First-principles data

OH-terminated amorphous SiO2 (4.1 OH nm⁻²), reaction [C2H5O]* + MoOCl4 → Cl* + [C2H5O]MoOCl3 at a full inhibitor layer of ethanol (bound by EtOH + OH* → C2H5O* + H2O; 3.4 per nm²), less one molecule per cell,, cell footprint 1.45 nm², gas pressure set to 10 Pa | transition-state theory on optB88-vdW//r²SCAN+rVV10 (remark: not checked against measurements; one patch of a glass that a learned potential made; the slab has a lower form; with estimated vibrations) | log10 of the site-normalised net rate (s⁻¹) at 250 °C, parallel reactions not considered -4.0 | log10 of the site-normalised net rate (s⁻¹) at 400 °C, parallel reactions not considered -3.4 | log10 of the site-normalised net rate (s⁻¹) at 550 °C, parallel reactions not considered -3.0